{"compound": "Ta4Ru3Al", "space_group": "P4/mmm", "system": "(110) surface, 10.6 Å film", "method": "GGA-PBEsol", "workfunction [eV]": 4.52}
{"compound": "Ag2CaSi2", "space_group": "I4/mmm", "system": "neutral O_i defect, pure-element reservoirs, 25-atom supercell", "method": "r²SCAN", "E_form [eV]": -2.26}
{"compound": "(100)-oriented Mn4Si2Y surface", "space_group": "Cmmm", "system": "9.6-Å-thick slab", "method": "HSE", "calculated Eg [eV]": 0.00}
{"compound": "AlInGa3P5", "space_group": "Cm", "method": "HSE", "mean interatomic distance between indium and its 4 nearest neighbouring atoms [Å]": 2.517, "mean interatomic distance between aluminum and its 4 nearest neighbouring atoms [Å]": 2.377}
{"compound": "AsNiPt5", "space_group": "Pmmm", "system": "Pb_As defect, 1/4 substitution", "method": "optPBE-vdW", "mean density of states in a window of roughly ±0.4 eV centred on EF [states/eV per atom]": 1.134, "total spin moment per cell [μ_B]": 0.000, "largest atomic spin magnetic moment [μ_B]": 0.513}
{"compound": "CSe3Te4Y8", "space_group": "R-3m", "system": "neutral C_Se defect, supercell of 32 atoms", "method": "GGA-PBEsol", "mean density of states in a window of roughly ±0.4 eV centred on EF [states/eV per atom]": 0.350}
{"compound": "Ca2Mg3Y", "space_group": "P4/mmm", "method": "r²SCAN", "unit cell dimension a [Å]": 3.864, "c [Å]": 12.09}
{"compound": "(11-20)-oriented AgAuCs2Te2 surface", "space_group": "P-6m2", "system": "7.1-Å-thick slab", "method": "LDA", "remark": "doubtful: it includes the strain energy of another functional's geometry", "surface formation energy [J/m^2]": 0.36}
{"compound": "CsPd2F5", "space_group": "C2/m", "system": "neutral He interstitial, 32-atom cell", "method": "r²SCAN", "remark": "doubtful: the cells may differ in a second way, such as a distortion that only some of them made, so their differences needn't come from the stated change", "mean density of states in a window of roughly ±0.4 eV centred on EF [states/eV per atom]": 0.260}
{"compound": "SrPdIn", "space_group": "P-62m", "system": "(10-10) surface, 13.0 Å film", "method": "r2SCAN+D3(BJ)-ATM", "surface formation energy [J/m^2]": 0.94}
{"compound": "AgPtCu10", "space_group": "I4/mmm", "method": "r²SCAN", "B0 [GPa]": 163}
{"compound": "AlTi2Zn", "space_group": "P4/mmm", "system": "neutral Va_Ti defect, supercell of 32 atoms", "method": "r²SCAN", "mean density of states in a window of roughly ±0.4 eV centred on EF [states/eV per atom]": 0.866}
{"compound": "Pt5PdCu6", "space_group": "P2/m", "system": "(001) surface, 19.5 Å film", "method": "MACE-MPA-0 (machine-learned potential)", "surface formation energy [J/m^2]": 1.36}
{"compound": "Hf2S6Ti", "system": "neutral Va_S defect in a sheet, supercell of 36 atoms", "method": "HSE", "valence band maximum below the vacuum level [eV]": 6.16}
{"compound": "FeBi2HfO6", "space_group": "P21/c", "system": "(010) surface, 9.0 Å film", "method": "GGA-PBEsol", "magnetic moment [μ_B/atom]": 0.40}
{"compound": "(0001)-oriented Ca3InN3 surface", "space_group": "P63/m", "system": "5.0-Å-thick slab", "method": "PET-MAD-S 1.6 (machine-learned potential)", "surface formation energy [J/m^2]": 0.62}